DFT results

Q: What does hybrid DFT (HSE06) give for PdICl (P21/c)?
A: The computed direct gap Eg^dir is 1.78 eV.

Task: estimate the DFT (r2SCAN) result for Ti3Se4 (C2/m).
Answer: enthalpy of formation -1.36 eV atom⁻¹

Q: What does DFT (r2SCAN) give for RaNi2As2 (I4/mmm)?
A: The hyperbolic bandwidth is 0.00 eV, the C* value in CIELAB colour space is 6, the lightness L* is 64, the red–green coordinate a* is 1, the b* is 6 and the lowest plasma energy ħω_p over all polarisations is 2.73 eV.

Task: estimate the linear response in PBEsol result for Zr4IrCu (I422).
Answer: λ 0.84